DFT results

- Ta$_2$Cr$_2$AlC$_3$ (space group P6$_3$/mmc), +1% biaxial strain in the (0001) plane, other dimensions held: PBEsol+DMFT computed energy band gap 0.00 eV
- FeNiTi$_2$O$_6$ (space group R3): HSE06 computed energy band gap 1.94 eV
- CoSnAl2 (space group Cmcm), on the lattice of CoGaAl2: r²SCAN+rVV10 computed energy band gap 0.00 eV
- 2H-YCuO$_2$, -4.5% biaxial strain in the (0001) plane, other dimensions held: evGW0@r²SCAN computed energy band gap 4.03 eV; vs measured: unstrained YCuO2 (phase not stated): optical gap 3.5 eV
- MnFe6Ge (space group P-6m2): HSE06 computed energy band gap 0.00 eV
- In$_5$Ga$_2$AsSb$_6$ (space group R3m): PBEsol computed energy band gap 0.00 eV
- C$_7$H$_5$IO$_2$ (space group P2$_1$), at 1.5 GPa: DD-r²SCANH computed energy band gap 3.69 eV
- NbVO$_4$ (space group Pmc2$_1$): HSEsol (remark: doubtful) computed energy band gap 2.16 eV
- SbOCl (space group P4/nmm): PBEsol computed energy band gap 1.70 eV
- RbLiMoO$_4$ (space group P6$_3$): B1WC computed energy band gap 6.10 eV
- RbInBiH (space group P3m1): HSE06 computed energy band gap 0.43 eV
- Ga5Al3P8 (space group Amm2): TPSS computed energy band gap 1.64 eV
- ScAgCu$_2$F$_8$ (space group I$\bar{4}$), +2.4% biaxial strain in the (001) plane: HSE06 computed energy band gap 3.12 eV
- PdZrF$_6$ (space group R$\bar{3}$), at 6 GPa: LDA (VWN) computed energy band gap 0.00 eV
- UCuAs$_2$ (space group P4/nmm), +1% biaxial strain in the (001) plane: HSE06 computed energy band gap 0.00 eV
- Cu$_2$SnSe$_2$Te (space group Imm2), on the lattice of Cu2SnS2Te: HSE06 computed energy band gap 0.76 eV
- SbP$_5$ (space group Cm), -4.5% biaxial strain in the (001) plane: M11-L computed energy band gap 0.00 eV
- Co$_2$Sn$_3$Pb (space group Fmm2): PBEsol computed energy band gap 0.00 eV
- SnSb$_2$Te$_4$ (space group R$\bar{3}$m), +1.5% uniaxial strain along [1-100]: vdW-DF-C09 computed energy band gap 0.21 eV
- In2Al3P4Sb (space group Imm2), on the lattice of In2Al3As4Sb: HSE06 computed energy band gap 1.37 eV
- TaRe$_2$Ga (space group P4/mmm): r²SCAN+SOC computed energy band gap 0.00 eV
- K$_3$Li$_2$Nb$_5$O$_{15}$ (space group P4/mbm): HISS computed energy band gap 3.79 eV; vs measured: K3Li2Nb5O15 (P4bm): band gap 3.2 eV (298 K)
- Cd$_2$Zn$_2$Se$_3$Te (space group C2), -0.5% biaxial strain in the (001) plane: GW (G0W0 from r²SCAN) computed energy band gap 1.75 eV
- Sc$_2$H$_2$FBr$_3$ (space group P3m1): sX-LDA computed energy band gap 3.77 eV
- MgCuSTe (space group P4/mmm), at 3 GPa: PBEsol+D3(BJ) computed energy band gap 0.00 eV
- Sr$_2$OTe (space group P4/nmm): HSE06 computed energy band gap 2.84 eV
- Sc$_2$S$_2$Se (space group Immm): PBEsol computed energy band gap 1.01 eV
- VNiSb (space group P6$_3$/mmc): HSE06 computed energy band gap 0.00 eV
- TaTiSi (space group P-62m), on the lattice of TaMoSi: PBEsol computed energy band gap 0.00 eV
- tetragonal perovskite KNbO$_3$: LDA (VWN) computed energy band gap 1.56 eV
- Ru2RhAgAl6 (space group Amm2, #38): PBEsol computed energy band gap 0.00 eV
- Ca2LaInSi (space group I4mm), -1.5% biaxial strain in the (001) plane, other dimensions held: HSE06 computed energy band gap 0.00 eV